Relaxed structures from a DFT study of an In vacancy near the interface of HfO2 on In-terminated InAs(001)

They can include metastable forms and reference structures, such as a clean host or a free molecule. Learned potentials proposed many of the starting structures, and made any amorphous part.

A periodic cell (As80H4Hf84In95O190, charge +1), relaxed in HSE06:
453
Lattice="12.2171 12.2171 0 -12.2171 12.2171 0 -0.5656 0.4822 28.2393" pbc="T T T"
O 0.917 12.975 0.048
In -6.302 9.528 0.082
In -0.149 14.985 0.248
In 5.905 15.502 0.228
In -0.343 3.131 0.333
In -3.532 6.828 0.443
In -2.973 11.913 0.437
In 9.286 11.907 0.444
In -3.634 19.102 0.406
In 2.677 6.577 0.845
As -9.557 12.201 0.799
In 2.871 12.326 0.767
In 2.727 18.75 0.755
As -5 17.158 1.602
As -1.586 20.16 1.605
As -4.814 4.875 1.737
As -1.575 8.002 1.668
As 1.21 16.854 1.736
As 7.361 10.812 1.794
As -5.037 11.075 1.819
As -1.854 13.847 1.815
As 10.458 13.796 1.833
As 1.332 4.568 1.883
As -7.701 8.004 1.869
As 4.487 8.085 1.868
As 4.568 13.91 1.936
As 1.288 10.715 2.043
As 1.308 22.788 2.014
In -8.937 15.038 3.144
In 9.012 9.284 3.244
In -3.315 9.415 3.218
In -3.438 15.505 3.171
In -0.332 18.446 3.207
In -0.277 6.246 3.256
In -6.738 12.867 3.267
In 2.894 15.46 3.269
In 8.905 15.462 3.267
In -6.311 6.321 3.367
In 5.831 6.373 3.354
In 5.971 12.343 3.445
In 12.065 12.304 3.384
In -0.24 12.382 3.365
In 2.882 9.323 3.533
In 2.934 21.482 3.558
As 1.397 1.702 4.766
As -1.773 4.735 4.816
As 4.313 4.749 4.766
As 7.467 7.821 4.83
As -4.747 7.857 4.824
As -1.811 10.875 4.848
As 1.336 13.941 4.81
As -4.86 13.982 4.803
As -1.846 16.947 4.76
As 4.348 17.004 4.848
As 1.27 19.889 4.833
As 1.276 7.716 4.861
As 10.453 10.829 4.853
As -7.793 10.963 4.877
As 7.471 13.934 4.892
As 4.42 10.877 4.986
In -0.16 3.218 6.292
In -0.239 9.318 6.328
In -3.329 12.421 6.34
In -6.343 15.528 6.349
In -0.238 15.452 6.299
In -0.205 21.5 6.34
In 2.807 6.216 6.379
In -3.271 6.288 6.351
In 5.961 9.311 6.428
In -6.268 9.388 6.362
In -9.407 12.389 6.39
In 2.826 12.43 6.393
In 8.981 12.374 6.407
In 5.884 15.463 6.361
In -3.285 18.485 6.363
In 2.807 18.465 6.42
As -1.738 13.911 7.844
As -1.665 1.688 7.863
As 1.274 4.743 7.933
As -7.835 7.826 7.854
As -1.739 7.792 7.886
As 4.37 7.768 7.874
As 1.328 10.819 7.857
As -4.763 10.87 7.945
As -7.879 13.966 7.876
As 4.346 13.959 7.911
As -4.829 17.013 7.911
As 1.248 16.965 7.926
As 7.399 17.007 7.881
As -1.736 19.991 7.887
As 1.335 23.013 7.881
As 7.481 10.836 7.963
In -3.221 3.255 9.316
In -3.243 15.474 9.339
In 2.824 3.239 9.449
In 2.867 9.303 9.414
In -0.225 12.328 9.353
In -6.373 12.406 9.373
In 5.868 12.38 9.384
In 2.806 15.469 9.448
In 5.868 18.527 9.428
In 2.878 21.522 9.439
In -0.196 24.53 9.389
In -0.225 6.316 9.467
In 5.861 6.296 9.469
In -3.238 9.283 9.462
In -0.229 18.53 9.484
In -3.218 21.477 9.486
As -4.782 13.942 10.801
As 7.457 13.941 10.79
As -1.809 4.802 10.946
As -7.8 10.821 10.95
As 4.413 10.806 10.942
As -10.944 13.886 10.908
As 1.257 13.881 10.889
As 4.29 4.827 11.005
As -4.81 7.781 11.012
As 1.326 7.838 11.014
As -1.589 10.715 10.956
As -1.817 17.017 10.959
As 4.297 17.059 10.979
As -4.808 19.992 11.031
As 1.327 20.054 11.025
As -1.579 22.924 10.978
In -3.275 12.282 12.168
In 8.951 12.283 12.181
In -6.243 15.522 12.319
In 5.979 15.524 12.294
In -0.288 3.211 12.374
In -9.398 12.348 12.374
In 2.813 12.345 12.357
In -0.294 15.418 12.371
In -3.294 6.285 12.591
In 2.781 6.347 12.627
In -6.276 9.338 12.574
In 5.94 9.337 12.583
In -3.3 18.496 12.61
In 2.788 18.56 12.624
In -0.032 9.348 12.731
In -0.023 21.564 12.75
As 4.482 13.891 13.648
As -7.739 13.892 13.672
As -1.989 13.906 13.728
As 10.237 13.917 13.735
As -4.527 10.821 13.904
As 7.693 10.819 13.912
As 1.238 4.613 14.016
As 1.244 16.819 14.002
As -4.884 16.902 14.131
As 7.341 16.902 14.111
As -1.645 7.67 14.164
As 4.289 7.95 14.178
As -7.923 7.952 14.173
As -10.708 11.042 14.231
As 1.503 11.036 14.216
As -1.645 19.885 14.171
In -6.241 12.361 15.129
In 5.975 12.366 15.121
In -9.14 15.394 15.233
In 3.082 15.386 15.22
In -0.384 0.432 15.305
In -0.395 12.63 15.292
In -0.69 5.561 15.527
In -3.683 14.945 15.491
In 8.545 14.96 15.496
In -0.69 17.762 15.503
In -6.638 18.298 15.493
In 5.592 18.299 15.476
In -2.838 9.501 15.63
In -2.827 21.719 15.644
In 3.23 9.716 15.95
In -8.976 9.718 15.952
O -1.152 10.797 16.046
O -1.146 23.026 16.036
O -2.117 4.146 16.133
O 3.913 4.898 16.093
O -2.117 16.344 16.11
O 3.923 17.115 16.061
O -7.075 10.824 16.244
O 5.133 10.823 16.228
O -5.547 13.908 16.447
O 6.681 13.911 16.437
O 2.706 13.945 16.596
O -9.492 13.965 16.628
O -0.144 1.977 16.81
O -0.156 14.171 16.792
H -3.962 9.31 16.917
H 8.264 9.323 16.934
O -2.814 13.931 17.188
O 9.414 13.953 17.195
O 1.581 9.271 17.316
O 1.586 21.496 17.313
O 5.628 6.332 17.646
O -1.28 8.334 17.61
O 5.635 18.55 17.631
O -3.768 18.753 17.646
O -1.29 20.574 17.604
O -0.417 5.365 17.712
O -3.766 6.537 17.668
Hf -0.274 10.097 17.736
O -0.423 17.588 17.68
Hf -0.267 22.332 17.731
Hf -1.493 3.235 17.836
O -8.084 9.056 17.825
O 4.13 9.054 17.821
Hf -1.501 15.435 17.814
Hf -10.755 13.911 18.046
Hf 1.455 13.897 18.026
Hf 3.881 5.301 18.099
Hf 3.877 17.521 18.067
Hf -6.54 10.365 18.197
Hf 5.678 10.369 18.179
O -11.403 11.948 18.311
O 0.799 11.936 18.317
Hf -6.373 14.031 18.282
Hf 5.85 14.038 18.272
O 4.712 15.59 18.319
O -7.501 15.593 18.357
Hf -1.965 6.719 18.521
O -4.682 11.399 18.536
O 7.538 11.402 18.513
O -7.305 12.289 18.522
O 4.918 12.294 18.5
O 2.293 16.152 18.549
Hf -1.965 18.937 18.49
O 2.3 3.933 18.601
O -2.099 10.887 18.622
O 10.126 10.912 18.604
O 2.3 6.546 18.715
O 2.309 18.771 18.696
Hf -3.136 12.713 18.798
Hf 9.081 12.725 18.793
Hf -5.127 6.819 18.985
O -5.287 8.89 18.975
O 6.917 8.887 18.974
Hf -5.116 19.029 18.983
Hf 2.584 8.681 19.093
O -2.467 16.799 19.134
Hf 2.578 20.906 19.09
O 0.124 3.093 19.224
O -2.465 4.588 19.161
O 0.118 15.3 19.191
O -4.658 14.241 19.268
O 7.561 14.257 19.265
Hf 0.78 17.374 19.429
Hf 0.786 5.169 19.468
O -2.18 14.333 19.636
O -2.182 2.124 19.66
O 0.479 9.601 19.683
Hf -3.578 9.968 19.733
Hf 8.643 9.965 19.701
O -9.616 13.534 19.712
O 2.62 13.535 19.673
O 0.48 21.839 19.668
O -9.304 10.599 19.788
O 2.907 10.594 19.771
O -3.198 7.781 19.881
O -3.204 19.985 19.857
O -0.458 6.854 19.997
O 4.365 17.362 20.045
O -0.457 19.069 19.967
O -4.966 5.095 20.098
O 4.367 5.147 20.085
O -4.974 17.301 20.084
O -7.881 7.943 20.23
O 4.313 7.932 20.23
O 5.345 10.46 20.244
Hf 3.496 15.449 20.216
O -6.867 10.452 20.268
Hf -8.711 15.451 20.252
Hf -3.743 15.723 20.308
Hf 8.476 15.721 20.325
Hf -10.988 11.512 20.408
Hf 1.217 11.487 20.407
O -7.154 14.104 20.444
O 5.065 14.115 20.427
Hf -7.974 12.125 20.484
Hf 4.239 12.135 20.459
O -0.482 12.518 20.598
O 11.745 12.54 20.585
O -3.21 11.845 20.745
O 8.996 11.845 20.72
O 2.155 4.912 21.041
O 2.148 17.122 20.982
Hf -0.665 2.385 21.123
Hf -0.684 14.589 21.101
O 1.831 20.077 21.107
O 1.829 7.839 21.158
Hf -0.069 20.632 21.243
O -2.002 21.75 21.206
Hf -0.057 8.416 21.279
O -2.006 9.53 21.255
O -0.281 4.544 21.415
O -0.285 16.751 21.376
Hf 3.453 18.737 21.42
Hf 3.468 6.521 21.471
O -5.342 7.328 21.498
Hf 5.61 8.919 21.517
O -5.358 19.527 21.477
Hf -6.619 8.918 21.555
O -4.556 9.773 21.739
O 7.666 9.768 21.693
O 2.64 12.18 21.82
O 1.205 2.533 21.945
O -9.571 12.199 21.855
O -6.402 12.332 21.922
O 5.792 12.348 21.919
O 1.207 14.734 21.851
O -2.489 3.251 22.004
Hf -3.343 7.964 22.025
O -5.25 15.511 22.023
O -2.493 15.467 21.966
O 6.973 15.518 22.032
Hf -3.354 20.179 22.002
O -3.337 5.865 22.073
Hf -1.651 11.506 22.095
Hf 10.552 11.511 22.059
O -3.356 18.079 22.061
O 0.389 22.666 22.148
O 0.389 10.441 22.18
Hf -5.322 5.322 22.304
O -8.471 15.102 22.303
O 3.723 15.125 22.262
Hf -5.332 17.527 22.316
O 4.996 17.846 22.518
Hf -6.686 14.168 22.593
Hf 5.504 14.186 22.592
O -7.233 17.812 22.577
O -1.37 19.669 22.628
O -1.07 1.165 22.697
O -1.355 7.444 22.668
O -1.072 13.388 22.703
Hf -1.651 5.102 22.823
O 4.238 8.045 22.826
O -7.993 8.067 22.838
Hf -1.657 17.313 22.784
Hf 1.429 4.476 22.926
Hf 1.42 16.679 22.868
Hf -5.071 11.397 23.195
Hf 7.145 11.414 23.175
Hf 2.32 13.672 23.224
O -6.653 10.122 23.313
O 5.582 10.105 23.252
Hf -9.87 13.675 23.288
O 2.725 18.108 23.306
O 2.763 5.863 23.412
O 9.022 12.26 23.391
O -3.185 12.225 23.453
O 0.08 17.842 23.809
O 0.085 5.634 23.868
O -3.594 8.058 23.997
Hf -2.386 14.154 24.005
Hf 9.808 14.166 23.955
O -3.614 20.289 23.968
O -1.416 22.79 23.988
O -1.375 10.602 24.062
O -8.112 13.233 24.139
O -5.507 13.288 24.089
O 4.09 13.282 24.09
O 6.712 13.301 24.084
O -1.146 15.735 24.118
O -1.105 3.496 24.152
O -5.359 5.386 24.343
O -11.26 12.63 24.319
O 1.887 15.386 24.314
O -5.394 17.575 24.349
Hf 0.694 22.788 24.317
O 1.994 3.238 24.389
Hf 0.714 10.594 24.396
O 1.014 12.636 24.355
Hf 4.519 18.401 24.422
Hf 4.57 6.178 24.498
Hf -7.97 9.278 24.641
Hf 4.257 9.271 24.586
O -2.382 5.721 24.697
O 0.405 8.579 24.737
O -9.505 10.598 24.737
O 2.738 10.587 24.724
O -2.382 17.973 24.651
O 0.388 20.79 24.662
Hf -1.601 7.832 24.812
Hf -1.625 20.061 24.773
O -3.844 15.239 24.872
O 8.397 15.262 24.905
O -4.486 10.528 25.02
O 7.772 10.547 24.97
O 5.765 7.827 25.079
O -6.458 7.862 25.13
O 3.211 7.66 25.334
O 3.183 19.878 25.274
O 4.13 16.79 25.401
O -1.572 13.163 25.536
O 10.606 13.175 25.508
Hf -0.643 4.794 25.729
Hf -4.688 8.558 25.743
Hf 7.501 8.598 25.728
Hf -2.606 11.207 25.67
Hf 9.647 11.203 25.654
Hf -0.627 17.032 25.693
Hf -4.013 4.895 25.849
Hf -3.919 17.104 25.839
O -8.007 16.963 25.87
Hf 3.91 12.271 26.003
Hf -5.243 14.039 25.951
Hf 7.006 14.047 25.952
O -2.512 21.341 26.045
Hf 1.351 7.352 26.137
O -2.493 9.13 26.053
O 5.038 10.451 26.068
Hf -8.394 12.28 26.064
Hf 1.334 19.592 26.092
Hf -11.901 13.179 26.241
O 1.37 17.564 26.173
O -0.69 19.044 26.216
O 0.048 23.283 26.216
O 1.335 5.306 26.265
O -0.683 6.805 26.251
O -7.368 10.424 26.294
O 0.203 11.115 26.34
Hf 0.355 13.231 26.303
O -9.863 13.719 26.281
Hf 2.55 15.904 26.276
Hf 2.436 3.6 26.421
O 2.43 13.681 26.466
O -4.102 6.747 26.643
O -3.99 12.74 26.628
O 8.223 12.721 26.65
O 0.263 15.35 26.567
O -4.141 18.969 26.612
O 0.221 3.078 26.741
O -6.943 13.399 26.709
O 5.288 13.48 26.687
O -5.31 15.895 26.883
O -2.183 16.572 26.936
O -2.189 4.42 27.024
O 6.896 15.873 26.959
H 2.873 18.935 27.412
H 2.874 6.632 27.527
O -5.195 8.883 27.706
O 6.918 8.915 27.657
O -2.171 11.183 27.69
O 10.061 11.177 27.682
O 0.981 20.667 27.732
O 0.984 8.434 27.766
O 3.503 11.519 27.864
O -9.195 11.691 27.909
In -7.022 16.601 27.861
O 3.404 16.289 27.967
In -0.457 22.202 28.133
In -0.434 10.029 28.202
In 5.184 10.136 28.224
O -11.654 13.028 28.201
O -8.852 15.81 28.163

A periodic cell (As80H4Hf84In95O190, net moment 1 μB), relaxed in HSE06:
453
Lattice="12.2171 12.2171 0 -12.2171 12.2171 0 -0.5656 0.4822 28.2393" pbc="T T T"
O 0.93 12.954 0.048
In -6.283 9.498 0.062
In 5.91 15.499 0.227
In -0.411 3.109 0.296
In -0.14 14.962 0.272
In -3.511 6.819 0.426
In -2.88 11.9 0.428
In -3.656 19.056 0.422
In 9.267 11.898 0.466
In -6.265 15.062 0.463
In 2.719 6.587 0.808
As -9.547 12.219 0.805
In 2.885 12.322 0.764
In 2.733 18.764 0.758
As -1.545 8 1.636
As -1.59 20.152 1.6
As -4.808 4.88 1.73
As 1.225 16.861 1.741
As -4.892 17.073 1.709
As 1.199 4.683 1.786
As 7.352 10.792 1.809
As -4.872 10.929 1.783
As 10.436 13.799 1.849
As -7.693 8.023 1.863
As 4.532 8.044 1.885
As -1.839 13.852 1.856
As 4.578 13.909 1.94
As 1.319 22.806 2.021
As 1.32 10.703 2.053
In -6.286 13.042 2.752
In 2.963 3.1 3.141
In 9.022 9.272 3.25
In -3.225 9.351 3.232
In -0.28 18.491 3.212
In -0.309 6.295 3.27
In 2.911 15.47 3.272
In 8.899 15.48 3.28
In -3.328 15.596 3.286
In -6.292 6.343 3.357
In 5.902 6.321 3.369
In 12.061 12.312 3.382
In -0.213 12.377 3.366
In 2.915 9.297 3.531
In 5.978 12.341 3.451
In -9.199 9.369 3.568
As -7.645 11.185 4.655
As 1.353 1.716 4.799
As -1.781 4.758 4.828
As 4.315 4.77 4.793
As -4.738 7.873 4.828
As 1.365 13.94 4.816
As -4.812 13.999 4.785
As -1.721 17 4.836
As 4.367 17.022 4.843
As 1.34 19.955 4.811
As 1.287 7.721 4.873
As 7.485 7.822 4.854
As 10.457 10.831 4.855
As -1.779 10.873 4.859
As 7.473 13.94 4.899
As 4.435 10.868 4.991
In -6.281 9.514 6.246
In -0.189 3.235 6.322
In -0.215 9.329 6.342
In -9.308 12.41 6.297
In -3.312 12.434 6.329
In -6.337 15.502 6.324
In -0.166 15.46 6.338
In -0.167 21.522 6.331
In 2.821 6.238 6.405
In -3.281 6.305 6.367
In 5.979 9.315 6.441
In 2.847 12.426 6.396
In 8.989 12.378 6.409
In 5.89 15.476 6.362
In -3.247 18.502 6.382
In 2.838 18.506 6.41
As -7.795 7.899 7.797
As -10.82 10.841 7.826
As -1.713 13.92 7.84
As -1.678 1.695 7.884
As -4.819 4.8 7.891
As 1.275 4.757 7.942
As -1.73 7.804 7.891
As 4.384 7.785 7.897
As 1.347 10.829 7.875
As -4.756 10.886 7.923
As -7.866 13.976 7.876
As 4.358 13.966 7.915
As -4.819 17.01 7.887
As 1.302 16.997 7.94
As -1.7 20.019 7.893
As 7.493 10.845 7.975
In -3.228 3.265 9.333
In -3.229 15.483 9.326
In 2.833 3.25 9.445
In -6.345 6.361 9.398
In -9.319 9.33 9.407
In 2.88 9.316 9.432
In -0.215 12.341 9.359
In -6.352 12.418 9.367
In 5.878 12.389 9.389
In -0.156 24.54 9.359
In -0.222 6.328 9.476
In 5.884 6.294 9.461
In -3.237 9.3 9.45
In 2.834 15.486 9.459
In -0.205 18.546 9.486
In -3.196 21.49 9.489
As -4.766 13.955 10.799
As 7.455 13.95 10.803
As -7.787 10.833 10.942
As -10.93 13.894 10.905
As 1.27 13.899 10.89
As -1.803 17.028 10.948
As -1.807 4.812 10.952
As 4.303 4.835 11.001
As -4.803 7.8 11.008
As 1.332 7.847 11.023
As -1.586 10.727 10.954
As 4.424 10.82 10.956
As 4.318 17.094 10.97
As -4.791 19.997 11.026
As 1.353 20.078 11.012
As -1.548 22.942 10.963
In -3.269 12.293 12.174
In 8.968 12.288 12.169
In -6.232 15.529 12.317
In 5.98 15.548 12.294
In -0.283 3.215 12.369
In -9.385 12.353 12.37
In 2.817 12.359 12.362
In -0.288 15.431 12.371
In -3.297 6.297 12.589
In 2.793 6.352 12.626
In 5.953 9.34 12.582
In -6.27 9.353 12.574
In -3.286 18.5 12.605
In 2.798 18.577 12.621
In -0.033 9.359 12.731
In -0.008 21.574 12.742
As 4.486 13.908 13.648
As -7.725 13.894 13.669
As -1.985 13.921 13.732
As 10.242 13.921 13.729
As -4.52 10.83 13.91
As 7.707 10.826 13.903
As 1.244 4.617 14.009
As 1.247 16.836 14.001
As -4.876 16.909 14.13
As 7.34 16.917 14.114
As -1.646 7.679 14.162
As -7.916 7.964 14.175
As 4.299 7.954 14.177
As -10.698 11.049 14.227
As 1.501 11.049 14.217
As -1.63 19.887 14.163
In -6.237 12.364 15.138
In 5.982 12.369 15.111
In -9.137 15.391 15.225
In 3.078 15.393 15.221
In -0.384 0.427 15.297
In -0.396 12.643 15.3
In -0.691 5.563 15.512
In -3.684 14.951 15.5
In 8.539 14.963 15.483
In -0.689 17.765 15.513
In -6.632 18.301 15.497
In 5.588 18.308 15.485
In -2.835 9.501 15.642
In -2.821 21.712 15.639
In 3.228 9.724 15.942
In -8.978 9.721 15.956
O -1.157 10.81 16.046
O -1.14 23.017 16.023
O -2.12 4.147 16.113
O 3.92 4.894 16.078
O -2.12 16.351 16.118
O 3.917 17.123 16.063
O -7.076 10.828 16.249
O 5.135 10.831 16.217
O 6.673 13.916 16.43
O -5.548 13.909 16.457
O -9.513 13.952 16.602
O 2.692 13.953 16.594
O -0.155 1.971 16.798
O -0.163 14.182 16.8
H -3.976 9.319 16.915
H 8.247 9.303 16.907
O -2.822 13.94 17.199
O 9.405 13.954 17.176
O 1.573 9.279 17.309
O 1.582 21.488 17.31
O 5.624 6.324 17.647
O -1.295 8.347 17.598
O 5.623 18.553 17.637
O -1.295 20.564 17.596
O -0.429 5.376 17.691
O -3.778 6.543 17.662
Hf -0.279 10.107 17.737
O -0.428 17.585 17.688
O -3.779 18.748 17.657
Hf -0.27 22.326 17.727
Hf -1.503 3.234 17.82
O -8.09 9.057 17.828
O 4.126 9.06 17.805
Hf -1.508 15.443 17.827
Hf -10.764 13.907 18.032
Hf 1.449 13.909 18.032
Hf 3.875 5.285 18.089
Hf 3.867 17.519 18.072
Hf -6.548 10.368 18.206
Hf 5.676 10.371 18.172
O -11.412 11.94 18.298
O 0.79 11.945 18.319
Hf -6.378 14.03 18.293
Hf 5.842 14.037 18.267
O -7.521 15.575 18.342
O 4.704 15.59 18.318
Hf -1.973 6.724 18.508
O -4.69 11.404 18.545
O 7.533 11.399 18.491
O -7.31 12.29 18.53
O 4.91 12.293 18.494
Hf -1.975 18.936 18.498
O 2.286 3.923 18.575
O -2.108 10.895 18.625
O 10.118 10.899 18.58
O 2.283 16.149 18.554
O 2.297 6.542 18.694
O 2.299 18.767 18.703
Hf -3.143 12.719 18.81
Hf 9.078 12.718 18.774
Hf -5.134 6.821 18.988
O -5.294 8.894 18.977
O 6.914 8.888 18.97
Hf -5.128 19.026 18.995
O -2.474 4.589 19.144
Hf 2.582 8.682 19.082
O -2.474 16.8 19.144
Hf 2.569 20.905 19.094
O 0.111 3.097 19.201
O 0.109 15.305 19.205
O -4.667 14.242 19.286
O 7.557 14.252 19.253
Hf 0.778 5.169 19.444
Hf 0.77 17.375 19.443
O -2.187 14.336 19.649
O 10.031 14.34 19.637
O 0.465 9.608 19.676
Hf -3.586 9.972 19.738
Hf 8.639 9.963 19.697
O -9.621 13.519 19.691
O 2.615 13.537 19.675
O 0.474 21.833 19.666
O -9.311 10.596 19.786
O 2.901 10.593 19.765
O -3.204 7.782 19.872
O -3.208 19.988 19.86
O -0.466 6.854 19.982
O 4.354 17.359 20.048
O -0.465 19.068 19.974
O -4.977 5.089 20.086
O 4.352 5.126 20.068
O -4.983 17.299 20.091
O -7.892 7.941 20.231
O 4.323 7.927 20.201
O 5.343 10.461 20.235
Hf 3.493 15.446 20.221
O -6.876 10.453 20.276
Hf -8.75 15.441 20.258
Hf -3.755 15.727 20.323
Hf 8.469 15.719 20.311
Hf -10.995 11.509 20.405
Hf 1.213 11.487 20.409
O 5.064 14.11 20.422
Hf -7.985 12.129 20.492
Hf 4.237 12.132 20.459
O -7.179 14.113 20.459
O -0.483 12.521 20.613
O 11.736 12.536 20.568
O 9.002 11.842 20.685
O -3.215 11.847 20.755
O 2.139 4.912 21.003
O 2.137 17.114 20.992
Hf -0.672 2.38 21.103
O 1.828 7.851 21.116
Hf -0.697 14.594 21.118
O 1.821 20.076 21.111
O -2.003 21.749 21.203
Hf -0.062 8.417 21.269
O -2.012 9.529 21.254
Hf -0.079 20.634 21.254
O -0.289 4.538 21.407
Hf 3.459 6.519 21.436
O -0.3 16.752 21.401
Hf 3.44 18.735 21.423
O -5.351 7.323 21.486
Hf 5.608 8.916 21.507
O -5.351 19.531 21.479
Hf -6.628 8.915 21.557
O -4.566 9.768 21.738
O 7.668 9.774 21.69
O -9.585 12.199 21.849
O 2.637 12.178 21.817
O 1.224 2.526 21.867
O -6.419 12.344 21.93
O 5.786 12.341 21.923
O 1.194 14.733 21.864
O -2.498 3.243 21.98
Hf -3.348 7.956 22.017
Hf 10.546 11.515 22.048
O -5.262 15.511 22.04
O -2.511 15.47 21.985
O 6.966 15.513 22.027
Hf -3.357 20.185 22.009
O -3.348 5.858 22.059
Hf -1.652 11.505 22.104
O -3.356 18.082 22.058
O 0.383 22.662 22.149
O 0.389 10.432 22.173
Hf -5.334 5.316 22.299
O -8.497 15.126 22.318
O 3.724 15.115 22.262
Hf -5.322 17.525 22.348
O -7.224 17.837 22.532
O 4.983 17.843 22.516
Hf -6.713 14.179 22.615
Hf 5.504 14.175 22.597
O -1.377 19.668 22.643
O -1.054 1.169 22.689
O -1.359 7.438 22.655
O -1.101 13.39 22.711
Hf -1.664 5.093 22.813
O -8.005 8.063 22.838
O 4.219 8.062 22.794
Hf -1.68 17.306 22.818
Hf 1.416 4.472 22.897
Hf 1.399 16.681 22.882
Hf -5.09 11.403 23.2
Hf 7.14 11.406 23.195
Hf 2.32 13.67 23.227
O 2.735 5.881 23.337
O -6.671 10.123 23.31
O 5.587 10.091 23.25
O 9.004 12.279 23.324
Hf -9.901 13.686 23.284
O 2.708 18.109 23.308
O -3.197 12.213 23.472
O 0.059 17.836 23.838
O 0.077 5.623 23.859
Hf 9.795 14.15 23.939
O -3.599 8.042 23.984
Hf -2.404 14.15 24.028
O -3.624 20.28 23.976
O -1.43 22.821 23.981
O -1.144 3.496 24.132
O -1.361 10.613 24.064
O -8.138 13.246 24.14
O -5.532 13.279 24.103
O 4.09 13.277 24.092
O 6.704 13.286 24.095
O -1.158 15.72 24.142
O -5.367 5.383 24.332
O -11.26 12.618 24.33
O 1.008 12.63 24.341
O 1.883 15.383 24.319
Hf 0.662 22.787 24.336
O 1.831 3.195 24.366
Hf 0.733 10.581 24.395
O -5.398 17.548 24.368
Hf 4.507 18.401 24.42
Hf 4.548 6.144 24.454
Hf 4.265 9.244 24.576
Hf -7.988 9.278 24.643
O -2.386 5.72 24.683
O 0.399 8.567 24.728
O 2.754 10.581 24.713
O -2.412 17.941 24.686
O 0.358 20.784 24.681
Hf -1.6 7.805 24.806
O -9.526 10.59 24.758
Hf -1.649 20.023 24.796
O -3.87 15.226 24.905
O 8.383 15.246 24.895
O -4.501 10.511 25.012
O 7.792 10.548 24.979
O 5.767 7.823 25.075
O -6.474 7.856 25.124
O 3.201 7.634 25.301
O 3.167 19.875 25.273
O 4.117 16.794 25.403
O -1.571 13.149 25.54
O 10.597 13.166 25.489
O -8.091 16.784 25.493
Hf -2.617 11.188 25.649
Hf -0.629 4.763 25.711
Hf -4.693 8.538 25.722
Hf 7.491 8.587 25.74
Hf 9.672 11.198 25.692
Hf -0.661 17.019 25.724
Hf -4.008 4.882 25.84
Hf -3.994 17.053 25.932
O -2.5 9.114 26.031
Hf 3.912 12.253 26
Hf -5.248 14.017 25.983
Hf 7.008 14.035 25.961
Hf 1.355 7.322 26.122
O 5.042 10.434 26.068
Hf -8.414 12.284 26.068
Hf 1.318 19.582 26.097
O -2.503 21.333 26.053
O -0.675 6.779 26.244
Hf -11.891 13.234 26.237
O 1.353 17.554 26.187
O -0.704 19.027 26.248
O -0.005 23.294 26.221
O 1.348 5.271 26.262
O -7.374 10.422 26.291
O 0.271 11.111 26.339
Hf 0.361 13.22 26.298
O -9.843 13.748 26.278
Hf 2.541 15.902 26.28
Hf 2.598 3.653 26.358
O 2.434 13.673 26.459
O -4.103 6.734 26.629
O -3.985 12.709 26.633
O 0.253 15.339 26.583
O -4.138 18.963 26.621
O 0.111 3.053 26.744
O 8.23 12.716 26.669
O 5.29 13.461 26.688
O -6.957 13.386 26.769
O -2.222 4.433 26.998
O -5.3 15.788 27.023
O 6.894 15.863 26.958
O -2.209 16.552 26.97
H 2.87 18.931 27.415
H 2.87 6.634 27.483
O 1.007 8.438 27.738
O -5.188 8.854 27.684
O 6.916 8.895 27.675
O -2.106 11.173 27.654
O 10.049 11.166 27.72
O 0.981 20.669 27.734
O 3.509 11.506 27.864
O -9.202 11.699 27.909
O 3.407 16.275 27.968
O -8.736 15.878 28.092
In -0.452 22.208 28.146
In -0.371 10.039 28.186
In 5.183 10.113 28.224
O -11.633 13.041 28.194
